Calculated properties

C₃BrN (P2₁/m), at 8 GPa / PBEsol+D3 / harmonic mean of the directional hole effective masses 0.745 m_0
orthorhombic YAlO₃, +1% biaxial strain in the (100) plane / PBEsol / harmonic mean of the directional hole effective masses 1.058 m_0 / E(ε) − E(0) 2.280 meV per atom / ⟨σ∥⟩ (tension positive) 3.685 GPa
Ge₈H₁₉AlCl₂N₂ (P2₁) / mBJ (remark: doubtful) / harmonic mean of the directional hole effective masses 5.491 m_0
lanthanum titanium oxide La₄Ti₃O₁₂ (R3̄) / r2SCAN (remark: doubtful) / harmonic mean of the directional hole effective masses 1.362 m_0
C₃H₅N₃O₈ (Cmc2₁), -1% biaxial strain in the (001) plane / HSE06+D3(BJ) (remark: doubtful) / harmonic mean of the directional hole effective masses 4.255 m_0
Ge4STe3 (R3m) / r2SCAN / harmonic mean of the directional hole effective masses 0.083 m_0
calcium ferrite-type CaAl2O4 (Pnma), at 12 GPa / r2SCAN / harmonic mean of the directional hole effective masses 1.367 m_0
K₅LiSbAs (R3m) / HSE06 (remark: doubtful) / harmonic mean of the directional hole effective masses 1.201 m_0
C₆H₄BrNO₃ (P2₁/c), at 2 GPa / optB88-vdW (remark: doubtful) / harmonic mean of the directional hole effective masses 1.319 m_0
yttrium scandium aluminum nitride YScAl₂N₄ (I4̄m2) / SCAN / harmonic mean of the directional hole effective masses 0.446 m_0
lead hydride PbH₄ (C2/c), at 2 GPa / rev-vdW-DF2 / harmonic mean of the directional hole effective masses 0.536 m_0
orthorhombic Ba₂In₂O₅ / SCAN (remark: doubtful) / harmonic mean of the directional hole effective masses 0.714 m_0
MgCd6ZnS8 (P-42m), at 4 GPa / PBEsol / harmonic mean of the directional hole effective masses 0.367 m_0
calcium magnesium oxide Ca₃MgO₁₂ (C2) / PBEsol / harmonic mean of the directional hole effective masses 2.263 m_0 / optical transition energy (median) 9.700 eV
zirconium tungsten sulfide ZrW₂S₈ (P3̄m1) / vdW-DF2 (remark: doubtful) / harmonic mean of the directional hole effective masses 0.951 m_0
SrMgO4 (C2), +1.5% biaxial strain in the (100) plane / mBJ / harmonic mean of the directional hole effective masses 2.342 m_0 / optical transition energy (median) 11.97 eV
lithium niobium ruthenium germanide LiNbRuGe (F4̄3m) / LDA / harmonic mean of the directional hole effective masses 0.585 m_0 / arithmetic mean of the Voigt and Reuss shear moduli 86.54 GPa / VRH Young's modulus 225.9 GPa / C11 261.6 GPa / C12 158.8 GPa
wurtzite ZnSe (P63mc), +3% uniaxial strain along [11-20], other dimensions held / LDA / harmonic mean of the directional hole effective masses 0.241 m_0 / E(ε) − E(0) 6.711 meV per atom / uniaxial stress (tension positive) 3.205 GPa [measured: unstrained ZnSe (zincblende, F-43m): hole mass = 0.6 m_e (300 K)]
M'-YTaO4 (P2/c) / r2SCAN / harmonic mean of the directional hole effective masses 1.894 m_0
TeAsBr (C2/m), on the lattice of TeAsI / rev-vdW-DF2 / harmonic mean of the directional hole effective masses 0.870 m_0
barium zirconium titanium oxide Ba₃ZrTi₂O₉ (Amm2) / r2SCAN (remark: doubtful) / harmonic mean of the directional hole effective masses 1.423 m_0
cadmium magnesium zinc telluride CdMg₂ZnTe₄ (Pmm2) / GLLB-SC / harmonic mean of the directional hole effective masses 0.347 m_0
BaMgYTaO₆ (F4̄3m) / MS2 / harmonic mean of the directional hole effective masses 1.166 m_0
SrCaIn₂Al₂Te₈ (P422) / r2SCAN / harmonic mean of the directional hole effective masses 0.566 m_0 / arithmetic mean of the Voigt and Reuss shear moduli 14.43 GPa / VRH Young's modulus 36.43 GPa / C11 37.24 GPa / C12 20.40 GPa